Computed values

Within PET-OMat-S (machine-learned potential), MgHgSbBr (R3m, rhombohedral) is found to have a formation enthalpy of -0.39 eV per atom.

high tridymite (SiO2) was studied in PBE+D3(BJ), where its theoretical E_gap equals 6.72 eV. As measured, SiO2 (phase not stated) has a band gap of 8.8 eV (approximate value).